Computed values

formula; system; method; remark; core-level Hf 4f7/2 binding-energy shift (relative to the substrate's own line) [eV]
clean amorphous HfO₂ surface; "surface Hf atom (bonded to 5 O; 1.9 Å below the surface's top heavy atom; one of 3 alike)"; PBEsol ΔSCF on r2SCAN+rVV10 geometries; "its lab check passed, but had no case like this; one small patch, and a learned potential made the glass; less sure for a transition metal in a compound"; 0.18